At the scalar-relativistic PBE0 level, the isolated neutral Cu–Pd diatomic system (lowest electronic state found, classical scattering by the repulsive part of the potential, by centre-of-mass energy) (remark: not checked against measurements) shows a momentum-transfer cross section (at 100 eV) of 4.10 Å², a momentum-transfer cross section (at 300 eV) of 2.58 Å², a momentum-transfer cross section (at 1000 eV) of 1.42 Å² and a momentum-transfer cross section (at 3000 eV) of 0.780 Å².
According to scalar-relativistic PBE0, the isolated neutral Li–Se diatomic system (lowest electronic state found, classical scattering by the repulsive part of the potential, by centre-of-mass energy) (remark: not checked against measurements) has a momentum-transfer cross section (at 100 eV) of 1.76 Å², a momentum-transfer cross section (at 300 eV) of 0.902 Å², a momentum-transfer cross section (at 1000 eV) of 0.359 Å² and a momentum-transfer cross section (at 3000 eV) of 0.134 Å².
At the scalar-relativistic LDA level, an isolated pair of neutral Kr and Ba atoms (lowest electronic state found, classical scattering by the repulsive part of the potential, by centre-of-mass energy) (remark: not checked against measurements) shows a momentum-transfer cross section (at 100 eV) of 5.94 Å², a momentum-transfer cross section (at 300 eV) of 3.52 Å², a momentum-transfer cross section (at 1000 eV) of 1.86 Å² and a momentum-transfer cross section (at 3000 eV) of 0.978 Å².
According to scalar-relativistic CCSD(T), the isolated neutral Os–Pb diatomic system (lowest electronic state found, classical scattering by the repulsive part of the potential, by centre-of-mass energy) (remark: not checked against measurements) has a momentum-transfer cross section (at 100 eV) of 6.03 Å² and a momentum-transfer cross section (at 300 eV) of 3.99 Å².
According to scalar-relativistic PBE0, the isolated neutral Ca–Ge diatomic system (lowest electronic state found, classical scattering by the repulsive part of the potential, by centre-of-mass energy) (remark: not checked against measurements) has a momentum-transfer cross section (at 100 eV) of 3.80 Å², a momentum-transfer cross section (at 300 eV) of 2.22 Å², a momentum-transfer cross section (at 1000 eV) of 1.09 Å² and a momentum-transfer cross section (at 3000 eV) of 0.544 Å².
At the scalar-relativistic PBE0 level, the isolated neutral Ge–Sr diatomic system (lowest electronic state found, classical scattering by the repulsive part of the potential, by centre-of-mass energy) (remark: not checked against measurements) shows a momentum-transfer cross section (at 100 eV) of 4.43 Å², a momentum-transfer cross section (at 300 eV) of 2.67 Å², a momentum-transfer cross section (at 1000 eV) of 1.43 Å² and a momentum-transfer cross section (at 3000 eV) of 0.756 Å².
At the scalar-relativistic MP2 level, the isolated neutral Pd–Au diatomic system (lowest electronic state found, classical scattering by the repulsive part of the potential, by centre-of-mass energy) (remark: not checked against measurements) shows a momentum-transfer cross section (at 100 eV) of 5.45 Å².
According to scalar-relativistic MP2, the isolated neutral As–Hf diatomic system (lowest electronic state found, classical scattering by the repulsive part of the potential, by centre-of-mass energy) (remark: not checked against measurements; less sure, as one determinant describes the pair poorly) has a momentum-transfer cross section (at 100 eV) of 4.64 Å², a momentum-transfer cross section (at 300 eV) of 2.96 Å² and a momentum-transfer cross section (at 1000 eV) of 1.67 Å².
According to scalar-relativistic LDA, the isolated neutral Al–Ru diatomic system (lowest electronic state found, classical scattering by the repulsive part of the potential, by centre-of-mass energy) (remark: not checked against measurements) has a momentum-transfer cross section (at 100 eV) of 3.53 Å², a momentum-transfer cross section (at 300 eV) of 2.15 Å², a momentum-transfer cross section (at 1000 eV) of 1.07 Å² and a momentum-transfer cross section (at 3000 eV) of 0.512 Å².
According to scalar-relativistic MP2, the Zn + Zn system (two neutral atoms in free space) (lowest electronic state found, classical scattering by the repulsive part of the potential, by centre-of-mass energy) (remark: not checked against measurements; less sure, as one determinant describes the pair poorly) has a momentum-transfer cross section (at 300 eV) of 2.29 Å².
At the scalar-relativistic MP2 level, the isolated neutral Be–Nb diatomic system (lowest electronic state found, classical scattering by the repulsive part of the potential, by centre-of-mass energy) (remark: not checked against measurements) shows a momentum-transfer cross section (at 100 eV) of 2.22 Å², a momentum-transfer cross section (at 300 eV) of 1.20 Å², a momentum-transfer cross section (at 1000 eV) of 0.529 Å² and a momentum-transfer cross section (at 3000 eV) of 0.212 Å².
At the scalar-relativistic LDA level, an isolated pair of neutral Co and Ta atoms (lowest electronic state found, classical scattering by the repulsive part of the potential, by centre-of-mass energy) (remark: not checked against measurements) shows a momentum-transfer cross section (at 100 eV) of 3.80 Å², a momentum-transfer cross section (at 300 eV) of 2.57 Å², a momentum-transfer cross section (at 1000 eV) of 1.53 Å² and a momentum-transfer cross section (at 3000 eV) of 0.858 Å².
At the scalar-relativistic MP2 level, the isolated neutral Sc–Lu diatomic system (lowest electronic state found, classical scattering by the repulsive part of the potential, by centre-of-mass energy) (remark: not checked against measurements; far from CCSD(T), as second order isn't enough) shows a momentum-transfer cross section (at 100 eV) of 4.05 Å², a momentum-transfer cross section (at 300 eV) of 2.54 Å² and a momentum-transfer cross section (at 1000 eV) of 1.42 Å².
According to scalar-relativistic r²SCAN, an isolated pair of neutral Cu and Ge atoms (lowest electronic state found, classical scattering by the repulsive part of the potential, by centre-of-mass energy) (remark: not checked against measurements) has a momentum-transfer cross section (at 100 eV) of 3.55 Å², a momentum-transfer cross section (at 300 eV) of 2.29 Å², a momentum-transfer cross section (at 1000 eV) of 1.25 Å² and a momentum-transfer cross section (at 3000 eV) of 0.630 Å².
According to scalar-relativistic ωB97M-V, the isolated neutral Mn–Rb diatomic system (lowest electronic state found, classical scattering by the repulsive part of the potential, by centre-of-mass energy) (remark: not checked against measurements) has a momentum-transfer cross section (at 100 eV) of 3.93 Å², a momentum-transfer cross section (at 300 eV) of 2.41 Å², a momentum-transfer cross section (at 1000 eV) of 1.30 Å² and a momentum-transfer cross section (at 3000 eV) of 0.651 Å².
According to scalar-relativistic CCSD(T), the isolated neutral Xe–Bi diatomic system (lowest electronic state found, classical scattering by the repulsive part of the potential, by centre-of-mass energy) (remark: not checked against measurements) has a momentum-transfer cross section (at 100 eV) of 6.67 Å² and a momentum-transfer cross section (at 300 eV) of 4.22 Å².